Simulation summary

Calculations on C8H13CuN5O7 (P-1, #2) with r2SCAN+rVV10 yield a Cu-site Vzz of -14.8 ×10²¹ V/m², a Cu-site field-gradient asymmetry parameter of 0.12, a magnitude of e²qQ/h at the Cu site of 78.7 MHz and a highest-frequency Cu NQR line of 39.5 MHz.
Calculations on Ba13Au2 (P-1, #2) with r²SCAN yield a C11 of 17.4 GPa, a C12 of 4.6 GPa, a C13 of 4.7 GPa, a C22 of 16.7 GPa, a C23 of 6.0 GPa and a C33 of 17.3 GPa.